Zn(C2H5)(acac)(ads) on Cu(111) (acac: acetylacetonate) was studied in rev-vdW-DF2, where its nearest surface Cu distance from adsorbate Zn equals 2.54 Å, its nearest surface Cu distance from adsorbate C equals 2.35 Å, its intra-adsorbate Zn–C bond length equals 2.01 Å, its maximum C-C bond length within the adsorbate equals 1.52 Å, its length of the longest Zn-O bond within the adsorbed species equals 2.05 Å and its intra-adsorbate C–O bond length equals 1.27 Å.